Computed values

chalcopyrite AgGaS2 [I-42d], Pt substituting for Ag, 1 in 8 by PBEsol (remark: doubtful: the moment doesn't fit the electron count, so bands are partly filled on this k-mesh) => total magnetic moment per cell 0.849 μ_B, maximum local spin moment 0.374 μ_B
SrTi2O5 [C2], neutral Ti vacancy (site 3 of 3), 48-atom cell by r²SCAN+D3(BJ) => total magnetic moment per cell 0.000 μ_B, maximum local spin moment 0.816 μ_B